Computed values

1. LiSiSe2 (space group P-1): r2SCAN meta-GGA formation energy from the elements -0.85 eV atom⁻¹
2. Li7Cu(SO4)4·4H2O (space group P1): derived from HSE06, and from the study of self-trapping (r²SCAN, with the carrier's self-interaction removed) computed band gap E_g less the depth of the STH state 1.78 eV
3. NaAgF2 (space group R-3m), Cd on Ag's site: a hydrogen-like model (on r²SCAN's band mass) (remark: a hydrogen-like estimate) donor transition level of the dopant below the conduction-band minimum 0.12 eV, depth of the deepest CTL from the closest band edge 0.12 eV
4. Fe3Ni3In2N2 (space group R-3m), (10-11) surface plane: r2SCAN meta-GGA surface energy 1.45 J m-2
5. CsSc16N16 (space group Cmmm): r2SCAN meta-GGA formation energy from the elements -2.02 eV atom⁻¹
6. TiTaReAu (space group P4/nmm): DFT (PBEsol) shear modulus G 103 GPa, Young's modulus (Y) 268 GPa
7. BaSc2RuGe (space group P4/nmm): r2SCAN meta-GGA formation energy ΔE_cp relative to the most competing phases -50 meV per atom, N(E_F) 0.06 per eV per atom
8. Li2Mo2Se3 (space group P-1): HSE06 hybrid DFT computed smallest direct gap 2.13 eV, computed band-gap energy (incl. SOC) 1.98 eV
9. AlV3O6 (space group R-3), (11-20) surface plane: r2SCAN meta-GGA (remark: may be polar) surface energy 1.46 J m-2
10. Ta2Ru3Cd4 (space group I4/mmm), (001) surface: r2SCAN meta-GGA surface energy 0.58 J m-2
11. Sn2SbAs (space group R-3m), (01-18) surface plane: r²SCAN+rVV10 surface energy 0.49 J m-2
12. Pt11Ge6 (space group Imm2), neutral Pt-site vacancy, platinum chemical potential at its upper limit: r2SCAN meta-GGA defect formation energy 0.30 eV